Computed values

Compound; Space group; System; Functional; Remark; Result
β-Si3N4(0001) functionalized with 6.0 NH2 and 6.0 NH per square nanometer; -; reaction N-H* + AlH3(NEtMe2) → N-AlH2(NEtMe2)* + H2 (first ligand exchange), cell area 1.50 nm²; rev-vdW-DF2//r²SCAN+rVV10; r2SCAN+rVV10 missed its lab check on barriers; "activation energy from the adsorbed state 1.05 eV; ΔE_TS (vs. separated reactants) 0.30 eV; E_a,rev (from adsorbed products) 1.08 eV"
CuAl2 intermetallic; I4/mcm; freestanding 1.12 nm thick membrane with (101) surface orientation, made, atomic layers: 18, termination: Al on Cu (both surfaces), as-cut outer layer spacing: 0.34 Å, adsorbate: O (ordered, top surface), coverage: 4.3 atoms/nm², temperature: 300 K, current direction: [1-1-1]; PBEsol on rescaled r²SCAN geometries; not checked against measurements; "ballistic electrical conductance per unit width with a rigid -0.2 eV shift of the Fermi level 6.83 G₀/nm; ballistic electrical conductance per unit width with a rigid -0.1 eV shift of the Fermi level 6.78 G₀/nm; ballistic electrical conductance per unit width with a rigid +0.1 eV shift of the Fermi level 6.88 G₀/nm; ballistic electrical conductance per unit width with a rigid +0.2 eV shift of the Fermi level 6.30 G₀/nm"